When HfZrMoRh (No. 99) is calculated with optB86b-vdW, the D(E) averaged from about 0.2 eV below to about 0.2 eV above EF is 0.841 states/eV per atom and the mean Fermi velocity ⟨vF⟩ is 3.326 10⁵ m/s. When HfIr2In (No. 225) is calculated with LDA, the D(E) averaged from about 0.2 eV below to about 0.2 eV above EF is 0.925 states/eV per atom and the mean Fermi velocity ⟨vF⟩ is 3.223 10⁵ m/s. When Ta3Rh (No. 225) is calculated with vdW-DF-cx, the D(E) averaged from about 0.2 eV below to about 0.2 eV above EF is 0.521 states/eV per atom and the mean Fermi velocity ⟨vF⟩ is 3.488 10⁵ m/s. We ran HSE06+D3(BJ) on BiSbTe (No. 12) (at 1 GPa) and found that its D(E) averaged from about 0.2 eV below to about 0.2 eV above EF is 0.108 states/eV per atom. We ran PBEsol on HfNb2 (No. 63) and found that its D(E) averaged from about 0.2 eV below to about 0.2 eV above EF is 1.345 states/eV per atom. We ran LDA on ordered Y2In0.5Al0.5 (No. 187) and found that its D(E) averaged from about 0.2 eV below to about 0.2 eV above EF is 1.379 states/eV per atom. We ran optB88-vdW on CrNi3S4 (No. 215) and found that its D(E) averaged from about 0.2 eV below to about 0.2 eV above EF is 1.158 states/eV per atom. We ran r²SCAN on TaTiMo2 (No. 65) (on the lattice of TaWMo2) and found that its D(E) averaged from about 0.2 eV below to about 0.2 eV above EF is 1.099 states/eV per atom, its mean Fermi velocity ⟨vF⟩ is 4.041 10⁵ m/s, its polarization-averaged intraband plasma energy is 6.614 eV and its direction-averaged ρλ is 6.317 10⁻¹⁶ Ω m². When In2CoNiSb2 (R3m) (+1% biaxial strain in the (10-10) plane) is calculated with HSE06, the D(E) averaged from about 0.2 eV below to about 0.2 eV above EF is 0.228 states/eV per atom, the strain energy Es is 1.753 meV/atom and the average in-plane stress (σxx + σyy)/2 (tensile > 0) is 1.379 GPa. When RbSrMgIn (F-43m) is calculated with vdW-DF-cx, the D(E) averaged from about 0.2 eV below to about 0.2 eV above EF is 0.936 states/eV per atom and the mean Fermi velocity ⟨vF⟩ is 4.101 10⁵ m/s. When AuAl (No. 191) is calculated with r²SCAN, the D(E) averaged from about 0.2 eV below to about 0.2 eV above EF is 0.332 states/eV per atom. When MgNbCu4 (No. 216) (on the lattice of MgZrCu4) is calculated with vdW-DF-C09, the D(E) averaged from about 0.2 eV below to about 0.2 eV above EF is 0.865 states/eV per atom.